First-principles data

A C atom (bonded to 3 H and Si; one of 2 alike) of intact adsorbed SiMe2(NMe2)2 on a-HfO₂ functionalized with OH at 6.7 groups/nm² (adsorbed at a surface density of 0.84 × 10¹⁴ per cm²) was studied in r²SCAN ΔSCF on r²SCAN+rVV10 geometries (remark: not checked against measurements; one small patch, and a learned potential made the glass), where its core-level C 1s binding-energy shift (relative to C bonded to 3 H and Si in gaseous SiMe2(NMe2)2) equals -0.92 eV, its initial-state part of the C 1s shift (relative to C bonded to 3 H and Si in gaseous SiMe2(NMe2)2) equals 0.19 eV and its final-state (screening) part of the C 1s shift (relative to C bonded to 3 H and Si in gaseous SiMe2(NMe2)2) equals -1.11 eV.
the breaking of the Ge-Si bond in a cluster model of SiGe, GeH(GeH₃)₂-SiH₃, on reaction with F⁻ in the aqueous phase (3 additional explicit waters, etchant concentration 1 mol/L, direct mechanism with no adduct formation, alternative to the lowest-energy path located) was studied in PBE0-D3(BJ)/SMD//B3LYP-D4 (remark: this method missed its lab check; rough, as a constrained structure stands in for a saddle; ωB97M-V's barriers for Ge and SiGe are far above those from measured etch rates), where its Gibbs energy barrier at 25 °C (largest rise from the reactants or any minimum reached first) equals 186.9 kJ/mol.
Within HSE06-D3(BJ)//r²SCAN+rVV10, the reaction O-SiPh(OMe)2* + H2O + H2O → O-SiPh(OH)(OMe)* + MeOH + H2O (co-reactant's ligand exchange; following O-H* + SiPh(OMe)3 → O-SiPh(OMe)2* + MeOH; the grafted Si is bonded to one O of the surface) on hydroxylated α-cristobalite SiO₂(101) with 4.9 single silanols per nm² (periodic surface cell, 1.63 nm²) (remark: r2SCAN+rVV10 missed its lab check on barriers; a higher saddle may lie on the way) is found to have an activation barrier (from the adsorbed state) of 1.33 eV, a transition-state energy (relative to the separated reactants) of 0.01 eV, a reverse barrier (from the adsorbed products) of 0.98 eV and an overall barrier (largest rise from any state to a later one, desorption included) of 1.35 eV.
Within ωB97M-V without VV10//ωB97X-D3(BJ), gaseous Ru(chd)(CO)3 (name: tricarbonyl(1,3-cyclohexadiene)ruthenium) (remark: not checked against measurements) is found to have a mean static electronic polarizability of 21.4 Å³.